{"formula": "Br4Cs2F2Pb", "sg": "C2/m", "xc": "HSE06", "avg. NN distance at the Pb site (2 neighbors) [angstrom]": 2.116}